First-principles data

r2SCAN predicts that Al_In near the a-HfO2/a-In3GaZn2O8 interface (3.3 Å into the a-In3GaZn2O8 from interface 1) (remark: one site in one model; one charge is only metastable; the glass itself may hold the carrier; includes a wider rearrangement of the stack; the same calculation in HSE06 missed its lab check) has a +2/0 trap level above the valence band edge of amorphous In3GaZn2O8 of -0.20 eV.
TASK predicts that missing O atom near the interface of amorphous Al2O3 with amorphous In3GaZn2O8 (0.4 Å into the a-In3GaZn2O8 from interface 1) (remark: one site in one model; one charge is only metastable; the glass itself may hold the carrier; a lower structure may be missing; the same calculation in HSE06 missed its lab check) has a +2/+1 trap level above the valence band edge of amorphous In3GaZn2O8 of 2.80 eV.